Simulation summary

formula & symmetry & case & theory & remark & result & experiment \\
\hline
Si$_{2}$N$_{2}$O & Cmc2$_{1}$ & +3% (001) biaxial strain, out-of-plane dimension fixed & LDA & - & lowest optical phonon at the zone centre (negative if imaginary) 187.3 cm⁻¹ & - \\
B4 MgS & - & initial structure: wurtzite & MACE-MPA-0 (machine-learned potential) & - & shear modulus (Hill average) 19.26 GPa; Young's modulus (Hill average) 51.70 GPa; energy relative to the rocksalt structure -0.74 meV/atom; Poisson's ratio (Hill average) 0.342; longitudinal speed of sound in a polycrystal 6.311 km/s; transverse speed of sound in a polycrystal 3.089 km/s & - \\
Ni$_{2}$Cu$_{3}$ & R$\bar{3}$m & +1% strain applied along the [0001] axis & MACE-MPA-0 (machine-learned potential) & - & energy relative to the unstrained cell 0.891 meV/atom; uniaxial stress, positive in tension 2.482 GPa & - \\
ilmenite-type MgSiO$_{3}$ & - & +3% (0001) biaxial strain, out-of-plane dimension fixed & r2SCAN & - & calculated smallest direct gap 6.202 eV & unstrained MgSiO3 (enstatite, Pbca): band gap 8.8 eV (300 K, normal-incidence specular reflectance) \\
PdGe & P2$_{1}$3 & - & WC & - & density of states within about 0.2 eV of the Fermi level 0.320 states/eV per atom & - \\
Ba$_{2}$SrHf$_{3}$O$_{9}$ & P4/mmm & - & PBEsol & - & calculated band gap 3.58 eV & - \\
NaSb & P63/mmc & started as NiAs type & optB88-vdW & doubtful & density of states within about 0.2 eV of the Fermi level 0.561 states/eV per atom; mean Fermi velocity 3.350 10⁵ m/s & - \\
AgCuBr$_{2}$ & R$\bar{3}$m & - & HSE06+D3(BJ) & - & calculated band gap 1.80 eV & - \\